compound	space group	case	method	WF [eV]
ZrMnGe	I4/mmm	(001) slab, film 13.5 angstroms in thickness	r2SCAN+rVV10	3.32